Task: estimate the DFT-r2SCAN result for TlCo2Te2 (Cmmm).
Answer: maximum on-site magnetic moment 1.95 μB, Js 0.00 T, absolute DOS spin polarization at EF 0.00 % and energy advantage of parallel spin alignment over the best alternative arrangement -41 meV per magnetic atom